Calculated properties

| Compound | Symmetry | Case | Method | Remark | Formation energy with Fermi level in mid gap [eV] |
|---|---|---|---|---|---|
| orthorhombic La2O5Ti | - | La_Ti center, in the growth that favours it most | r2SCAN with HSE06 band edges | - | 0.91 |
| In4O9Sc2 | P-3c1, trigonal | Mg_Sc center, in the growth that favours it most | r2SCAN with HSE06 band edges | further charges may be stable | 0.70 |
| Ba3F3N | P2_1/m, monoclinic | O_F center, site 2e at 0.01 0.25 0.11, in equilibrium with the phases into which the crystal would decompose | r2SCAN with HSE06 band edges | further charges may be stable | 0.54 |
| GeO6SbSc | P4_2nm, tetragonal | W_Sb center, in the growth that favours it most | r2SCAN with HSE06 band edges | - | -0.31 |
| anti-CdCl2-type caesium oxide | - | Cu_i center, in the growth that favours it most | r2SCAN+rVV10 with HSE06 band edges | - | 1.12 |
| AlO6Y3 | Cmc2_1, orthorhombic | Si_Al center, in the growth that favours it most | r2SCAN with HSE06 band edges | - | -0.97 |
| α-Mg2V2O7 | P21/c | Mo on V's site, site 4e at 0.36 0.74 0.03, in the growth that favours it most | r2SCAN with HSE06 band edges | further charges may be stable | -0.12 |
| ordered BeTe0.75Se0.25 | P-4m2, tetragonal | Te_i center, in the growth that favours it most | r2SCAN with HSE06 band edges | - | 2.97 |
| BaSnSi3O9 | P-6c2 | Si on Sn's site, in the growth that favours it most | r2SCAN with HSE06 band edges | - | 0.79 |
| kappa-aluminum oxide | - | Co_Al center, site 4a at 0.18 0.66 0.01, in the growth that favours it most | r2SCAN with HSE06 band edges | - | 0.27 |
| YAG (YAG) | Ia-3d, cubic | W_Y center, in the growth that favours it most | r2SCAN with HSE06 band edges | - | 1.68 |
| Ca4AsPO | I4mm | S on P's site, in the growth that favours it most | r2SCAN with HSE06 band edges | further charges may be stable | -0.06 |
| Y6MoO12 | R-3 | Mn on Mo's site, in the growth that favours it most | r2SCAN with HSE06 band edges | - | 1.67 |
| Bi3InSn2Se8 | C2/m | Mn on In's site, in the growth that favours it most | r2SCAN+rVV10 with HSE06 band edges | further charges may be stable | 0.51 |
| BaO7Si2Zn2 | Cmcm, orthorhombic | Ba_Zn center, in the growth that favours it most | r2SCAN with HSE06 band edges | - | 2.14 |
| corundum-type Mg4Nb2O9 | - | W_Nb center, in the growth that favours it most | r2SCAN with HSE06 band edges | - | -0.82 |